| Compound | Case | Method | Remark | Result |
|---|---|---|---|---|
| pristine Ru(0001) | reaction Ru(EtCp)2 → C14H17Ru* + H* (by C-H scission; Ru(EtCp)2 = bis(ethylcyclopentadienyl)ruthenium) at a full inhibitor layer of hexafluoroacetylacetone (enol) (bound by Hhfac → C5HO2F6* + ½ H2; 2.5 per nm²), 1.57 nm² supercell | r2SCAN+rVV10 | not checked against measurements; the inhibitors move aside, over an unknown barrier | transition-state energy relative to the separated reactants 0.27 eV; Ea from the adsorbed state 1.01 eV; ETS(inhibited) − ETS(uninhibited), each at its best site 2.56 eV; energy of the adsorbed products relative to the separated reactants -0.57 eV |
| pristine Cu(111) | reaction Ru(dmbd)(CO)3 → Ru(dmbd)(CO)2* + CO* (Ru(dmbd)(CO)3 = tricarbonyl(2,3-dimethylbutadiene)ruthenium) at a full inhibitor layer of ethanol (bound by EtOH → C2H5O* + ½ H2; 4.7 per nm²), less one molecule per cell,, 1.48 nm² supercell | r2SCAN+rVV10 | not checked against measurements; an unconfirmed saddle; the inhibitors move aside, over an unknown barrier; the top may be a constrained point on the way into the layer | transition-state energy relative to the separated reactants -0.24 eV; Ea from the adsorbed state 0.49 eV |
| amorphous Al2O3 with 7.2 OH/nm² | reaction O-H* + AlMe3 → O-AlMe2* + CH4 (AlMe3 = trimethylaluminium) at a full inhibitor layer of bis(dimethylamino)dimethylsilane (bound by SiMe2(NMe2)2 + H* → SiC4H12N* + C2H7N; 1.8 per nm²), less one molecule per cell,, 1.11 nm² supercell | rev-vdW-DF2//r2SCAN+rVV10 | not checked against measurements; one patch of a glass that a learned potential made; the slab has a lower form | transition-state energy relative to the separated reactants -0.82 eV; Ea from the adsorbed state 0.75 eV; ETS(inhibited) − ETS(uninhibited), each at its best site 0.49 eV; energy of the adsorbed products relative to the separated reactants -2.77 eV; overall energy change of reaction from isolated reactants to isolated products -2.53 eV |
| vitreous MgAl2O4 | reaction Mg-O + H2O → Mg-OH + H-O of one molecule with one Mg-O bond, for cleavage of one typical Mg–O bond of length 2.08 Å, Mg center bound to 5 O, departing O bound to 1 Al and 3 Mg, angles at O of 89°, 109° and 128° to the bond | PBE0-D3(BJ) on r2SCAN+rVV10 geometries | barely checked against measurements; a learned potential made the glass; other bonds change too; probably about 0.2 eV too low, to judge by coupled cluster on molecules; the search is unsure in glasses with a metal | transition-state energy relative to the gas-phase molecule and pristine glass 1.18 eV |
| pristine Mo(110) | reaction [C4H9S]* + GaCl3 → Cl* + [C4H9S]GaCl2* at a full inhibitor layer of butanethiol (bound by BuSH → C4H9S* + ½ H2; 5.9 per nm²), less one molecule per cell,, 1.54 nm² supercell | rev-vdW-DF2//r2SCAN+rVV10 | not checked against measurements; the top may be a constrained point on the way into the layer | transition-state energy relative to the separated reactants 0.18 eV |
| amorphous Ta2O5 with 4.7 OH per nm² | reaction O-H* + Ru(EtCp)2 → O-Ru(EtCp)* + EtCpH (Ru(EtCp)2 = bis(ethylcyclopentadienyl)ruthenium) at a full inhibitor layer of trimethoxy(propyl)silane (bound by Si(nPr)(OMe)3 + H* → SiC5H13O2* + CH4O; 1.6 per nm²), less one molecule per cell,, 1.27 nm² cell | ωB97M-V//r2SCAN+rVV10 | not checked against measurements; from a constrained structure, not a true saddle; one patch of a glass that a learned potential made; the slab has a lower form | transition-state energy relative to the separated reactants -0.07 eV; Ea from the adsorbed state 1.13 eV; ETS(inhibited) − ETS(uninhibited), each at its best site -0.31 eV |
| Cu2O(100) slab with 5.6 bridge-bonded OH per nm² (native Cu oxide model) | reaction [C5H7O2]* + MoCl5 → Cl* + [C5H7O2]MoCl4* at a full inhibitor layer of acetylacetone (enol) (bound by Hacac + OH* → C5H7O2* + H2O; 2.8 per nm²), less one molecule per cell,, 1.43 nm² supercell | r2SCAN+rVV10 | not checked against measurements; its electronic state is in doubt | transition-state energy relative to the separated reactants -1.20 eV; Ea from the adsorbed state 1.52 eV |
| hydrogenated amorphous silicon carbide (SiC:H) with 42% H (modelled as Si40C44H60) | reaction Si-Si + H2O → Si-OH + H-Si of one molecule with one Si-Si bond, mean over 3 typical bonds | r2SCAN+rVV10 | barely checked against measurements; the glass is a bond-switching model; probably about 0.2 eV too low, to judge by coupled cluster on molecules; many such bonds gave no path | transition-state energy relative to the gas-phase molecule and pristine glass 2.53 eV; activation energy relative to the molecule's lowest-energy state next to the bond 2.81 eV |
| clean (001) surface of C54-type TiSi2 | reaction HfCl4 → HfCl3* + Cl* at a full inhibitor layer of acetylacetone (enol) (bound by Hacac → C5H7O2* + H*; 2.6 per nm²), less one molecule per cell,, 1.57 nm² supercell | r2SCAN+rVV10 | not checked against measurements; from a constrained structure, not a true saddle; the slab has a lower form | transition-state energy relative to the separated reactants -2.66 eV; Ea from the adsorbed state 0.34 eV; ETS(inhibited) − ETS(uninhibited), each at its best site 0.74 eV |
| amorphous HfO2 with 6.7 OH per nm² | reaction Ru(tmm)(CO)3 → Ru(tmm)(CO)2* + CO (Ru(tmm)(CO)3 = tricarbonyl(trimethylenemethane)ruthenium) at a full inhibitor layer of aniline (bound by aniline + OH* → C6H6N* + H2O; 4.2 per nm²), 1.19 nm² cell | optB88-vdW//r2SCAN+rVV10 | not checked against measurements; a surface atom is drawn up, over an unknown barrier; from a constrained structure, not a true saddle; one patch of a glass that a learned potential made | transition-state energy relative to the separated reactants 2.71 eV; Ea from the adsorbed state 3.33 eV; ETS(inhibited) − ETS(uninhibited), each at its best site 2.13 eV |
| vitreous Al2SiO5 | reaction Al-O + H2O → Al-OH + H-O of one molecule with one Al-O bond, one representative bond, d(Al–O) = 1.81 Å, forming ∠Al–O–Al = 110° and 115°, attacked Al bound to 4 O, leaving O to 3 Al | r2SCAN on r2SCAN+rVV10 geometries | barely checked against measurements; a learned potential made the glass; other bonds change too; probably about 0.2 eV too low, to judge by coupled cluster on molecules; the search is unsure in glasses with a metal; the attacked bond doesn't fully break | transition-state energy relative to the gas-phase molecule and pristine glass 1.83 eV |
| methyl-terminated amorphous SiO2 with residual OH (2.8 Si-CH3 and 1.4 OH per nm²), a model of SiOCH | reaction O-[C3H9Si]* + Ru(EtCp)(NC4H4) → O-Ru(NC4H4)* + [C3H9Si]EtCp (Ru(EtCp)(NC4H4) = (ethylcyclopentadienyl)(pyrrolyl)ruthenium) at a full inhibitor layer of (dimethylamino)trimethylsilane (bound by SiMe3(NMe2) + H* → SiC3H9* + C2H7N; 0.7 per nm²), 1.45 nm² supercell | HSE06-D3(BJ)//r2SCAN+rVV10 | not checked against measurements; a higher saddle may lie on the way; from a constrained structure, not a true saddle; one patch of a glass that a learned potential made; the slab may have a lower form | transition-state energy relative to the separated reactants 4.06 eV; Ea from the adsorbed state 4.81 eV |